DFT results

PBEsol predicts that hexagonal HfRhSi in P-62m, #189 has a volume of 15.4 Å³ per atom.